{"formula": "Ti4CO", "sg": "P2/m, No. 10", "xc": "r2SCAN", "volume [Å³/atom]": 12.6}
{"formula": "MgSc3FeCo", "sg": "I4/mmm, No. 139", "xc": "HSE06", "computed band gap [eV]": 0.00}
{"formula": "LuO3", "sg": "Cmcm, No. 63", "xc": "TM", "computed band gap [eV]": 0.00}
{"formula": "Al3InS2Se4", "sg": "P1", "xc": "r2SCAN", "conduction-band effective mass [m_0]": 0.28}
{"formula": "YLuGe2O7", "sg": "C2", "xc": "PBEsol", "conduction-band effective mass [m_0]": 0.42}
{"formula": "W2CrSi2C5", "sg": "P3m1, No. 156", "xc": "r2SCAN", "volume [Å³/atom]": 11.5}
{"formula": "In3GaSe4", "sg": "R3m", "case": "+1.5% biaxial strain in the (0001) plane", "xc": "r2SCAN+D3(BJ)", "minimum optical phonon frequency ω_min at the Γ point (imaginary modes negative) [1/cm]": 18.10}
{"formula": "Co2NiSi3P6", "sg": "C2, No. 5", "case": "4 GPa", "xc": "PBEsol", "remark": "without LO-TO splitting", "highest phonon wavenumber at q = 0 (without LO–TO splitting) [1/cm]": 545}
{"formula": "RbAuS2", "sg": "P4/mbm, No. 127", "xc": "mTASK", "remark": "doubtful", "harmonic mean of the directional hole effective masses [m_0]": 1.132}
{"formula": "Y3InO", "sg": "Pm-3m, No. 221", "xc": "WC", "E_f [eV/atom]": -1.58}
{"formula": "Al3BN2P2", "sg": "Pm", "xc": "N12", "remark": "doubtful: the gap is so narrow that the bands may be crossed or inverted", "computed lowest direct bandgap [eV]": 0.069}
{"formula": "caesium calcium bromide", "sg": "P4/mbm, No. 127", "xc": "DD-r2SCANH", "computed band gap [eV]": 7.41}